DFT results

HSE06 predicts that Si incorporated on the Al sublattice complexed with Y incorporated on the Al sublattice in α-aluminum(III) oxide (charge 0, spin 1/2, about C3 symmetry, nucleus: Al with 6 O at 1.83 to 2.01 Å, 3.39 Å from the atom with the most spin, mean of 3 alike) (remark: this charge is never the stable one; the isotropic part lacks core polarization) has a smallest-magnitude principal value of the ²⁷Al hyperfine tensor of 5.91 MHz, a ²⁷Al principal hyperfine constant A_ii (middle in magnitude) of 6.03 MHz and a largest-magnitude principal component of A(²⁷Al) of 7.82 MHz.

HSE06 predicts that Li incorporated on the Al sublattice in wurtzite aluminium nitride (charge -1, spin 1/2, about C3v symmetry, nucleus: Al with 4 N at 1.89 to 1.91 Å, 2.83 Å from the atom with the most spin) (remark: the isotropic part lacks core polarization) has a smallest-magnitude principal value of the ²⁷Al hyperfine tensor of 5.02 MHz, a ²⁷Al principal hyperfine constant A_ii (middle in magnitude) of 5.02 MHz and a largest-magnitude principal component of A(²⁷Al) of 6.16 MHz.

HSE06 gives Al incorporated on the Ge sublattice complexed with Si incorporated on the Ge sublattice in quartz-type germanium(IV) oxide (charge 0, spin 1/2, about C1 symmetry, nucleus: Al with 4 O at 1.70 to 1.87 Å, part of the defect, 1.87 Å from the atom with the most spin) (remark: HSE06, which gave the structure, may spread the hole too far; the isotropic part lacks core polarization) a smallest-magnitude principal value of the ²⁷Al hyperfine tensor of -21.7 MHz, a ²⁷Al principal hyperfine constant A_ii (middle in magnitude) of -24.3 MHz and a largest-magnitude principal component of A(²⁷Al) of -24.7 MHz.

HSE06 gives Al on Hf's site next to N on O's site in HfZrO4 (space group Pc) (polar orthorhombic phase, Hf and Zr in alternate (001) planes, charge +1, spin 1/2, on the O site with 2 Hf and 1 Zr at a mean 2.11 Å, about C1 symmetry, nucleus: Al with 4 O at 1.81 to 2.00 Å and 1 N at 1.93 Å, part of the defect, 1.93 Å from the atom with the most spin) (remark: the isotropic part lacks core polarization) a smallest-magnitude principal value of the ²⁷Al hyperfine tensor of -32.0 MHz, a ²⁷Al principal hyperfine constant A_ii (middle in magnitude) of -33.6 MHz and a largest-magnitude principal component of A(²⁷Al) of -34.6 MHz.